DFT-r2SCAN run on ordered CsK1.5Na0.5P in No. 187 finished: calculated density = 2.64 g/cm3, ΔE vs. competing phases = 50 meV atom⁻¹, cohesive energy of the solid = 1.80 eV/atom
DFT-r2SCAN run on Sr6PtHg3 in Immm finished: calculated density = 6.38 g/cm3, ΔE vs. competing phases = 27 meV atom⁻¹, cohesive energy of the solid = 2.33 eV/atom, N(E_F) = 0.65 per eV per atom